Calculated properties

* Si: silicon with 2 B and 1 Pt added, and 1 Si removed, in charge state −2, structure b00e8d: PBEsol energy from the start -1.56 eV
* GaN: the GaN(10−10) surface with 1 Mg and 1 O added, structure c5ce11: PBEsol energy from the start 0.14 eV
* WS2: monolayer WS2 with 3 S removed, structure dc4d03: PBEsol energy from the start 0.22 eV
* TiN: the TiN(001) surface with 3 Al added and 1 N removed, structure be9cb3: PBEsol energy from the start 1.70 eV
* HfO2: monoclinic HfO2 with 2 N and 1 Si added, and 1 Hf and 1 O removed, structure 9062fe: PBEsol energy from the start -0.61 eV
* SiC: 4H-SiC with 3 C and 1 O added, and 2 Si removed, structure a9df2a: PBEsol energy from the start -6.21 eV
* Ru: the Ru(0001) surface with 1 N, 1 O, 1 Ru and 1 H added, structure 3b9266: PBEsol energy from the start 0.03 eV
* BN: monolayer hexagonal BN with 2 C and 1 Si added, and 1 B and 1 N removed, structure 1cf736: PBEsol energy from the start -3.03 eV